First-principles data

BLYP gives CuFe3PtNi [Pm] a magnetic moment per atom of 1.46 μB/atom. PBEsol+DMFT predicts that La4NbSe2S [Fmmm] has a largest screened d-shell local moment in the paramagnetic phase of 1.245 μ_B and a max. instantaneous d moment of 2.141 μ_B.